{"compound": "LaCuMnSe3", "space_group": "P21/m", "system": "(101) surface, ending in Se over Mn", "method": "r²SCAN", "surface energy γ [J/m2]": 0.63}